| Crystal | Symmetry | System | Method | Result |
|---|---|---|---|---|
| Li2AuAs | P63/mmc, #194 | - | hybrid DFT (HSE06) | density of states within about 0.2 eV of the Fermi energy 0.063 states/eV per atom; VRH shear modulus G 23.68 GPa; modulus of elasticity (Hill average) 62.21 GPa; elastic modulus C11 122.5 GPa; elastic modulus C12 83.66 GPa; elastic modulus C13 10.86 GPa |
| Zr3Rh2PdAl3 | P-62m | - | OFR2 | density of states within about 0.2 eV of the Fermi energy 0.496 states/eV per atom |
| Ni3Si | Pm-3m | - | DFT-LDA | density of states within about 0.2 eV of the Fermi energy 0.526 states/eV per atom; mean Fermi speed 1.534 10⁵ m/s; directionally averaged bare plasma frequency 1.858 eV; product of resistivity and electron mean free path, averaged over directions 24.54 10⁻¹⁶ Ω m² |
| WZrS2Se2 | P3m1, #156 | - | optB88-vdW | density of states within about 0.2 eV of the Fermi energy 0.300 states/eV per atom |
| TiPdAuIn | F-43m | on the lattice of TiPdCuIn | HISS+SOC | density of states within about 0.2 eV of the Fermi energy 0.381 states/eV per atom; mean Fermi speed 6.008 10⁵ m/s |
| ScZrCoZn | P4mm | - | DFT (r2SCAN) | density of states within about 0.2 eV of the Fermi energy 0.617 states/eV per atom; mean Fermi speed 3.056 10⁵ m/s; spin polarization near the Fermi level 1.81 %; maximum spin magnetic moment on a single atom 1.477 Bohr magnetons |
| RuIr5 | Cmmm, #65 | +3% biaxial strain parallel to (001), zero out-of-plane strain | DFT (r2SCAN) | density of states within about 0.2 eV of the Fermi energy 0.921 states/eV per atom; elastic strain energy 62.32 meV/atom; mean in-plane stress (negative in compression) 21.79 GPa |
| VCrIr3Ni3 | P-6m2, #187 | - | DFT-LDA | density of states within about 0.2 eV of the Fermi energy 1.019 states/eV per atom; spin polarization near the Fermi level 8.74 %; maximum spin magnetic moment on a single atom 0.698 Bohr magnetons |